compound & system & functional & result \\
\hline
gaseous InH2(SiMe3) & name: dihydrido(trimethylsilyl)indium & ωB97M-V//ωB97X-D3(BJ) & In(5p) character of the attached electron's orbital at the anion's equilibrium geometry 74 %; In(5s) character of the attached electron's orbital at the anion's equilibrium geometry 9 %; H(1s) character of the attached electron's orbital at the anion's equilibrium geometry 4 %; Si(3p) character of the attached electron's orbital at the anion's equilibrium geometry 4 %; contribution from outside the free atoms' occupied shells to the extra electron's orbital in the optimised anion 4 %; RMS radius of the excess-electron orbital in the relaxed anion 2.3 Å \\
gaseous InHEt & name: ethylhydridoindium & ωB97M-V//ωB97X-D3(BJ) & In(5p) character of the attached electron's orbital at the anion's equilibrium geometry 43 %; In(5s) character of the attached electron's orbital at the anion's equilibrium geometry 28 %; C(2p) character of the attached electron's orbital at the anion's equilibrium geometry 14 %; H(1s) character of the attached electron's orbital at the anion's equilibrium geometry 10 %; contribution from outside the free atoms' occupied shells to the extra electron's orbital in the optimised anion 4 %; RMS radius of the excess-electron orbital in the relaxed anion 2.2 Å \\